First-principles data

anatase TiO2 (I41/amd), Fe on Ti's site, charge 0, spin 2, about D2d symmetry, nucleus: Ti with 6 O at 1.88 to 2.01 Å, 3.04 Å from the atom with the most spin, mean of 4 alike / DD-PBE0 on HSE06 geometries (remark: not checked against measurements) / nuclear quadrupole coupling constant CQ of ⁴⁷Ti 4.35 MHz